Formula; Symmetry; Method; Maximum spin magnetic moment on a single atom [μ_B]
CaNb2V2O11; R-3m; PBE+U; 0.000
Li3V6O13; C2/m; PBE+U; 1.460
CrTiN2; P63/mmc; r²SCAN; 2.505
VCoSi; Pnma; GGA-PBE; 0.000